Simulation summary

LC-ωPBE gives Ba₃Fe₃Si₂TaO₁₄ [P321] (120° spin structure) a calculated band gap of 9.71 eV.
HSE predicts that Sc4Co2NiZn [R-3m] (+4.5% uniaxial strain along [1-100], other dimensions held) has a calculated band gap of 0.00 eV.